HSE06 hybrid DFT predicts that triclinic Ge$_{5}$SeS$_{5}$ (P1) (remark: doubtful: it includes the strain energy of another functional's geometry) has a mixing energy relative to Ge$_{5}$Se$_{6}$ and Ge$_{5}$S$_{6}$ in the C2/m structure of 2.221 meV atom⁻¹.
rev-vdW-DF2 gives hexagonal TiAg$_{2}$ (10$\bar{1}$1) (P6/mmm) (8.9 Å film) a work function φ of 4.63 eV.
DFT (PBEsol) gives a (100) film of ZrRu2Si2 (about 8 Å thick (on the ordered crystal's own axes), with Pd for the outermost Ru) a net magnetic moment μ of 0.05 μB/atom.
vdW-DF3-opt2 gives monoclinic Y$_{3}$RhNi (010) (P2$_{1}$/m) (7.9 Å film) an average DOS within approximately ±0.2 eV of the Fermi level of 0.883 states/eV per atom.
r2SCAN meta-GGA gives a Ge-on-As substitution (Ge$_{As}$) in tetragonal Ni$_{5}$SiAs (P4/mmm) (1 in 4) a substitutional energy of 0.05 eV.
r2SCAN+SOC predicts that a neutral Y antisite on the Rh site (Y$_{Rh}$) in rhombohedral Y$_{2}$Rh$_{3}$Au (R$\bar{3}$m) (24-atom cell, from the pure elements) has a defect formation enthalpy ΔH$_{f}$ of 1.40 eV.
HSE06 hybrid DFT gives orthorhombic CoCrO$_{4}$ (110) (Cmcm) (13.4 Å film) an ionisation energy of 6.35 eV.
AM05 gives trigonal Ba$_{3}$HfTiMnO$_{9}$ (P3m1) a net magnetic moment μ of 0.20 μB/atom.
HSE06 hybrid DFT gives a neutral Zn vacancy (site 3 of 5) in La2Zn7Ga (P-4m2) (30-atom cell) an average DOS within approximately ±0.4 eV of the Fermi level of 0.472 states/eV per atom.
r2SCAN meta-GGA gives the (110) surface of MgNi2Al (P4/mmm) (8.1 Å film) a work function φ of 4.35 eV.
HSE06 hybrid DFT gives a neutral Zn interstitial in Cd3ZnSe4 (P-43m) (32-atom cell, from the pure elements) (remark: doubtful: it includes the strain energy of another functional's geometry) a defect formation enthalpy ΔH$_{f}$ of 2.22 eV.
r2SCAN meta-GGA gives a neutral vacancy on the Se sublattice (V$_{Se}$) (next to 4 Zn) in triclinic Cd$_{3}$Zn$_{5}$S$_{5}$Se$_{3}$ (P1) (32-atom cell) a calculated largest energy gap near the Fermi level of 1.762 eV and a calculated occupied-unoccupied gap of 1.762 eV.
DFT (PBEsol) gives a Ga-on-Al substitution (Ga$_{Al}$) (11-fold site) in monoclinic CrPt$_{2}$Al$_{4}$ (C2/m) (1 in 24) an average DOS within approximately ±0.4 eV of the Fermi level of 0.237 states/eV per atom, a net spin magnetisation per cell of 0.019 μ_B and a largest local magnetic moment (spin contribution) of 2.834 μ_B.
TPSS gives the (010) surface of IrSbP (P21/c) (9.3 Å film) a work function φ of 4.80 eV.
DFT (PBEsol) gives a neutral Ba interstitial in BaMnWO6 (P312) (27-atom cell) a net spin magnetisation per cell of 11 μ_B and a largest local magnetic moment (spin contribution) of 4.033 μ_B.
DFT-LDA predicts that a Hf-on-Nb substitution (Hf$_{Nb}$) in trigonal NbS (P$\bar{3}$m1) (1 in 18) has an average DOS within approximately ±0.4 eV of the Fermi level of 0.611 states/eV per atom.